At the RPBE level, a (11-20)-oriented surface of rhombohedral C1 Ge1 Si2 (R3m) (5.0 Å thick layer) (remark: doubtful: the cells may differ in a second way, such as a distortion that only some of them made, so their differences needn't come from the stated change) shows a density of states at the Fermi level of 0.307 states/eV per atom.
According to DFT (LDA), the (001) surface of CoB (Pnma) (7.8 Å film) has a density of states at the Fermi level of 0.669 states/eV per atom.
According to optB88-vdW, a (11-20)-oriented film of C2 Nb1 Si1 (≈8 Å thick, Nb → Ti substitution at the outermost Nb sites) has a density of states at the Fermi level of 0.443 states/eV per atom.
According to DFT-r2SCAN, orthorhombic Co1 Rh1 (Amm2) has a density of states at the Fermi level of 0.920 states/eV per atom, a spin polarisation near the Fermi level of -41.04 % and a largest spin moment on one atom of 2.152 μB.